mBJ gives SnO2 (space group P6222) a calculated band-gap energy of 3.73 eV. In experiments on SnO2 (P42/mnm), the band gap is 3.6 eV (bulk).
PBE gives B5AlSb6 (space group Cm) (remark: doubtful) an average electron effective mass of 0.30 mₑ.
PBEsol predicts that AuCu3-type ScIn3 (space group Pm-3m) (-1.2% uniaxial strain along [111]) has a lowest zone-center optical phonon frequency (negative if imaginary) of 90.60 cm^-1.
PBEsol predicts that Rb3CrH6 (space group I4/mmm) has a D_calc of 3.133 g/cm3, an average nearest-neighbor distance of 2.048 Å, a lattice parameter a of 5.911 Å, a lattice parameter c of 9.542 Å and an avg. 1NN shell distance (H site) of 1.733 Å.